When the reaction Ti(N(CH3)2)2Cl2* → Ti(CH3NCH2)(N(CH3)2)Cl2* + H* on Al-terminated γ-TiAl(110) precovered with 3.7 N(CH3)2 per nm² (lateral cell area: 1.37 nm²) is calculated with harmonic transition-state theory on RPBE//rev-vdW-DF2 (remark: may include the slab's own magnetism; the program warned about an electronic state; no saddle was found on the path; may be too fast, as any rise to the separated fragments isn't counted), the log10(reaction probability per collision from the gas) at 300 °C, site blocking by the layer ignored is -22.3.
When the reaction Si2H6(g) → Si2H5* + H* (dissociative adsorption; Si2H5 goes to the Ge atom and H to the B atom) at the two atoms of one dimer (bare Ge and bare B) on clean Ge(001)-2×1 (2.56 nm² cell) is calculated with r2SCAN+rVV10, the TS distance between the Si and Ge atoms that become bonded is 3.88 Å, the TS distance between the H and B atoms that become bonded is 1.78 Å, the transition-state interatomic distance of the Si–H bond broken in the reaction is 1.52 Å and the lower bound on the TS imaginary frequency is 179 cm-1.
When a Zn atom (bonded to 5 O; 2.65 Å from the defect) at interstitial H (charge +1; as a hydroxyl; nearest metals Zn at 2.3 Å, Ga at 2.6 Å, Ga at 2.6 Å, Zn at 2.6 Å and Zn at 2.7 Å) in amorphous GaZnO_x (Ga/Zn = 1/1) is calculated with LAK on r2SCAN geometries (remark: such values missed their lab check; a learned potential made the glass), the ⁶⁷Zn quadrupole coupling C_Q (eQV_zz/h) is 13.5 MHz.
We ran DD-RSH-CAM on Pd_i in cadmoselite (cadmium selenide) and found that its r_min(Pd–Se), charge state q = +2 is 2.75 Å, its r_min(Pd–Se), charge state q = +1 is 2.51 Å and its r_min(Pd–Se), charge state q = 0 is 2.58 Å.
When the reaction O-H* + O-Y(C5H5)2* → (O)2Y(C5H5)* + CpH (later ligand exchange; following O-H* + YCp3 → O-Y(C5H5)2* + CpH; the grafted Y is bonded to one O and one OH of the surface) on hydroxylated bixbyite Y2O3(111) with 3.1×10¹⁴ cm⁻² bridging OH groups (lateral cell area of 1.94 nm²) is calculated with transition-state theory on rev-vdW-DF2//r2SCAN+rVV10 (remark: r2SCAN+rVV10 missed its lab check on barriers), the base-10 logarithm of the barrier-crossing rate constant in s⁻¹ at 100 °C is -8.0, the base-10 logarithm of the barrier-crossing rate constant in s⁻¹ at 200 °C is -3.6, the base-10 logarithm of the barrier-crossing rate constant in s⁻¹ at 300 °C is -0.8 and the base-10 logarithm of the barrier-crossing rate constant in s⁻¹ at 400 °C is 1.2.
We ran r2SCAN+rVV10//rev-vdW-DF2 on the reaction Pt(CH3)2(CO)2* → Pt(CH3)(CO)2* + CH3* on Si-terminated PtSi(011) (axes b < a < c) precovered with 15.8 Si per nm² (lateral cell area: 1.58 nm²) (remark: the same calculation in rev-vdW-DF2 missed its lab check on clean surfaces' barriers; the surface itself rearranges; the barrier may be too high, as the path starts above the reactants' lowest state; the search may have missed a lower arrangement of the layer) and found that its Ea from the adsorbed reactant is 0.66 eV.
We ran HISS on F on N's site with added H near the interface of Si3N4 on the polar faces of GaN (1.2 Å inside GaN from interface 1, Si3N4/GaN on the (0001) Ga face) (remark: one site in one model; its depth differs with its charge; not checked against measurements) and found that its reaction energy ΔE of passivation by atom exchange with H2 molecules, for a Fermi level in the middle of the GaN band gap (ΔE < 0 if exothermic) is -0.10 eV.
When SiFI2(ads) → SiFI(ads) + I(ads) on NiSi(010) (Ni/Si termination, b < a < c) is calculated with r2SCAN+rVV10//rev-vdW-DF2 (remark: the same calculation in rev-vdW-DF2 missed its lab check), the Ea from the adsorbed reactant is 0.09 eV.
When Si2Cl6 adsorbed on Ge(100)-(2×1), with one H on each dimer atom (coverage 0.78 per nm², intact) is calculated with RPBE-D3//r2SCAN+rVV10 (remark: not checked against measurements), the electronic adsorption energy ΔE_ads, exothermic negative is -0.46 eV.
When an O atom (bonded to 1 In, 1 Ga and 2 Zn; 3.05 Å from the defect) at an O vacancy (charge +2; the missing O was bonded to 1 In and 2 Ga; nearest metals In at 2.2 Å, Ga at 2.4 Å, Ga at 2.8 Å, Ga at 2.9 Å and Zn at 3.0 Å) in a-InGaZnO (In:Ga:Zn = 1:3:2) is calculated with r2SCAN (remark: such values missed their lab check; a learned potential made the glass), the electric quadrupole coupling constant C_Q of the O-17 nucleus is 1.98 MHz and the EFG asymmetry parameter η is 0.62.
When Zn_Al–Si_Al in aluminum nitride (charge +1, spin 1/2, about C1 symmetry, nucleus: N with 3 Al at 1.90 to 1.91 Å and 1 Zn at 2.22 Å, with the most spin) is calculated with r2SCAN on HSE06 geometries (remark: in a test radical the isotropic part was over 25% off the all-electron value), the isotropic ¹⁴N hfcc is 32.6 MHz and the axial part b of the ¹⁴N hyperfine interaction (A∥ = a_iso + 2b) is 26.2 MHz.
We ran r2SCAN-D4/SMD//B3LYP-D4 on the aqueous cleavage of the Si-O bond of Si-OH at a corner of the cage Si4O6, whose other corners bear H (a cluster model of SiO2) by water (helped by H3PO4) (3 further explicit waters, etchant at 1 mol/L, associative path) (remark: this method missed its lab check; a structure keeps a stray imaginary mode) and found that its ΔG‡ at 25 °C (maximum rise in G from the reactants or any prior minimum) is 48.2 kJ/mol and its lg(k/s⁻¹) per bond from Eyring theory at 25 °C and c(etchant) = 1 mol/L is 4.4.
We ran r2SCAN+rVV10 with HSE06 band edges on Ru_i in rhombohedral Bi3SbTe6 (space group #166) (alloy with ordered site occupancies) (remark: a lower state may be missing; spin-orbit coupling matters here, and is left out; less sure for a partly filled d or f shell; a charge may not be stable; this method missed its lab check) and found that its (2+/+) defect level above the top of the valence band is 0.35 eV and its (2+/+) defect level below the bottom of the conduction band is 0.34 eV.
We ran rev-vdW-DF2 with HSE06 band edges on Ir_Al in yttrium aluminum garnet (YAG) (Wyckoff 16a site with 6 O neighbours, mean distance 1.92 Å, chemical potentials set to the elemental phases) (remark: not checked against measurements) and found that its defect formation energy with EF halfway between the VBM and CBM is 7.34 eV and its stable charge state q at midgap EF is 0.00 e.
We ran r2SCAN on orthorhombic iridium monosilicide (space group #62) (structure type MnP, lattice parameters b < a < c, [100] tensile test under uniaxial stress conditions) (remark: this method missed its lab check) and found that its ideal tensile strength σ_ideal at the first Cauchy stress maximum is 18.1 GPa and its ideal strength to Young's modulus ratio is 0.047.
When an O atom (bonded to 3 Ga; 2.84 Å from the defect) at an O vacancy (charge 0; the missing O was bonded to 3 Ga; nearest metals Ga at 1.7 Å, Ga at 1.7 Å, Ga at 2.1 Å, Ga at 3.1 Å and Ga at 3.2 Å) in amorphous Ga2O3 is calculated with r2SCAN (remark: not checked against measurements; a learned potential made the glass; with the core hole its sign may differ), the initial-state oxygen 1s core-electron binding energy minus its mean value in the film without defects is -0.01 eV and the O 1s BE shift (initial state only, same atom, defective minus pristine) is 0.04 eV.
We ran r2SCAN on a free-standing 1.79 nm thick (100) film of cubic tantalum carbide (space group #225) (number of atomic layers: 8, T: 300 K, transport axis: [011]) (remark: not checked against measurements) and found that its ballistic-limit G/W is 24.1 G₀/nm, its ballistic electrical conductance divided by cross-section area is 1.04 ×10¹⁵ S/m², its ballistic conductance per unit area normalised by its bulk value is 0.971 and its conductivity relative to bulk at the same constant relaxation time is 0.844.
We ran PBEsol on Cr_In in indium arsenide (q = +1, spin state 2S = 2) (remark: the host's gap nearly or wholly closes in this functional; sensitive to a small gap between the defect's levels) and found that its harmonic chromium–arsenic stretch constant for the 4 closest arsenic atoms is 5.9 eV/Å².
We ran r2SCAN molecular dynamics on one impact of a neutral 15 eV Ar atom on H/Si(100)-(2×1) (two H per dimer, one on each atom) (incident along the surface normal, on a trajectory passing 1.92 Å from the Si atom 1.2 Å below the top and 0.14 Å from the Si atom 2.5 Å below the top, substrate at 0 K) (remark: one trajectory, not a mean) and found that its largest depth attained by Ar along the inward normal from the uppermost host atom (negative above it) is 1.20 Å, its minimum projectile–H distance along the trajectory is 2.77 Å, its minimum projectile–Si distance along the trajectory is 1.84 Å, its largest recoil energy imparted to any one silicon atom of the target is 3.08 eV and its largest recoil energy imparted to any one hydrogen atom of the target is 0.14 eV.
We ran harmonic transition-state theory on optB88-vdW//rev-vdW-DF2 on the reaction Ir(CH2CHCHCH2)(Cp)* → Ir(cyclo[CCHCHCHCH])(CH2CHCHCH2)* + H* on Ir(111) precovered with 7.4 O per nm² (lateral cell area: 1.61 nm²) (remark: the same calculation in rev-vdW-DF2 missed its lab check on clean surfaces' barriers; may be too fast, as any rise to the separated fragments isn't counted) and found that its lg(k_fwd/s⁻¹) at 200 °C is 9.9, its lg(k_fwd/s⁻¹) at 300 °C is 10.6 and its lg(k_fwd/s⁻¹) at 400 °C is 11.1.
When the bimolecular gas-phase addition step H2S + WOCl4 → W(OH)(SH)Cl4 is calculated with ωB97X-D3(BJ), the Hirshfeld partial charge on W in the reaction product is 0.58 e.
When the product complex of the gas-phase abstraction Si(CH3)3(N(CH3)2) + F → Si(CH3)3(N(CH2)(CH3)) + HF (in the doublet electronic state) is calculated with r2SCAN-D4//ωB97X-D3(BJ) (remark: not checked against measurements), the enthalpy relative to the separated reactants at 298 K is -237.3 kJ/mol.
We ran LDA on a bilayer of PtSSe (S-Pt-Se from the bottom) on SnS2 in AbC AcB stacking (stacking notation starts at the bottom, capitals mark anions, common in-plane lattice imposed on the layers) (remark: not checked against measurements) and found that its van der Waals gap (distance between facing atomic planes) is 2.764 Å, its electrostatic potential step Δφ across the slab (vacuum above minus below) is 683.9 mV, its rigid-layer shear mode frequency is 17.9 cm-1 and its out-of-plane rigid-layer mode frequency is 33.3 cm-1.
When an In atom (bonded to 6 O; 3.72 Å from the defect) at an O vacancy with one H 3.3 Å away (charge -1; as H on metal; the missing O was bonded to 2 Ga and 1 Zn; the metals nearest to the vacant site are Ga at 1.6 Å, In at 2.0 Å, Ga at 2.2 Å, Zn at 3.3 Å and In at 3.7 Å) in a-InGaZnO (In:Ga:Zn = 10:1:1) is calculated with r2SCAN (remark: not checked against measurements; a learned potential made the glass; it may ionize in a larger cell; metals trap two of the electrons, and in HSE06 such forms are almost never as stable as charge +1; includes a lasting rearrangement of the glass; without the cell's charged background, about 0.2 eV higher per unit of positive charge; with the core hole its sign may differ), the initial-state indium 1s core-electron binding energy minus its mean value in the film without defects is 0.05 eV and the In 1s BE shift (initial state only, same atom, defective minus pristine) is -0.07 eV.
We ran r2SCAN+rVV10 on a cluster of 2 Co atoms on α-cristobalite SiO2(101) terminated by 2.4 OSi(CH3)3 and 2.4 OH groups per square nanometer (lowest-energy flat-lying configuration) (remark: an atom lies within the surface) and found that its shortest intracluster Co–Co distance is 2.20 Å, its nearest-neighbor distance to a surface H atom is 2.06 Å, its overall charge state of the cluster from Bader charge analysis is 0.20 e, its Hirshfeld-partitioned net spin moment on the supported cluster is 4.0 Bohr magnetons and its cluster–substrate binding energy excluding the relaxation of the detached cluster (positive = bound) is 1.48 eV.
When the protolytic ligand substitution of TiF4(g) with CH3C(O)OH(g) that produces Ti(CH3C(O)O)F3(g) and releases HF(g) is calculated with transition-state theory with Eckart tunneling on ωB97M-V//ωB97X-D3(BJ) (remark: this method missed its lab check on rates), the log10 of the per-collision reaction probability at 100 °C in the high-pressure limit is -7.6, the log10 of the per-collision reaction probability at 200 °C in the high-pressure limit is -7.1, the log10 of the per-collision reaction probability at 300 °C in the high-pressure limit is -6.7 and the log10 of the per-collision reaction probability at 400 °C in the high-pressure limit is -6.4.
When the dissociation of adsorbed SiBr4 into adsorbed SiBr3 and Br on Mo(111) is calculated with harmonic transition-state theory on rev-vdW-DF2 (remark: this method missed its lab check on barriers; it probably has a faster way to split; no saddle, as the path falls straight to the products; a reactant or product has no intact minimum; further bonds break past the saddle), the 300 °C reverse rate constant per site at unit coverages, log10(k/s⁻¹) is -23.2.
We ran binary-encounter-Bethe (BEB) theory on G0W0 levels//ωB97X-D3(BJ) on gaseous Ni(CO)2(PF3) (name: dicarbonyl(trifluorophosphine)nickel) (remark: not checked against measurements) and found that its total ionization cross section at an incident electron energy of 10 eV is 0.311 Å², its total ionization cross section at an incident electron energy of 12 eV is 0.797 Å², its total ionization cross section at an incident electron energy of 15 eV is 1.52 Å², its total ionization cross section at an incident electron energy of 20 eV is 3.65 Å², its total ionization cross section at an incident electron energy of 30 eV is 8.28 Å² and its total ionization cross section at an incident electron energy of 50 eV is 13.1 Å².
We ran PBEsol ΔSCF on r2SCAN+rVV10 geometries on a surface O atom (bonded to H, and to Mo of the adsorbate; donating an H bond to O; 0.9 Å above the adsorbate-free surface's top heavy atom) beside reacted MoCl5 (turned into Cl5HMoO (with OH from the slab, with no bond to the surface)) on hydroxylated α-Al2O3 (0001) facet with bridge-bonded OH at a surface concentration of 15.3/nm² (0.73 nm⁻² coverage) (remark: its lab check passed, but had no case like this; other products may be lower) and found that its EB(O 1s) (adsorbate-free surface E_vac = 0, calibrated to one experimental line) is 535.48 eV and its EB(O 1s) − EB(substrate O 1s) is 1.14 eV.
When an O atom (bonded to 2 Ga at 1.80 Å) in amorphous In-Ga oxide (In:Ga = 1:5) (defect-free, quenched sample 8) is calculated with LAK on r2SCAN geometries (remark: such values missed their lab check; a learned potential made the glass), the electric quadrupole coupling constant C_Q of the O-17 nucleus is -5.87 MHz.
When a Zn atom (bonded to 4 O; 3.69 Å from the defect) at an O vacancy holding one H (charge +1; as H on metal; the missing O was bonded to 2 In and 2 Zn; nearest metals Zn at 2.0 Å, In at 2.3 Å, In at 2.3 Å, Zn at 3.0 Å and Zn at 3.1 Å) in a-InGaZnO (In:Ga:Zn = 2:1:3) is calculated with r2SCAN (remark: such values missed their lab check; a learned potential made the glass), the ⁶⁷Zn quadrupole coupling C_Q (eQV_zz/h) is 28.8 MHz and the EFG asymmetry parameter η is 0.13.
When Li_Zn–Cl_Se in zinc selenide (charge 0, C3v symmetry, local vibrational mode: the 2nd highest of 2) is calculated with RPBE at r2SCAN's lattice, the vibrational wavenumber in the harmonic approximation using a cell with 64 sites and a single k point is 347 cm-1.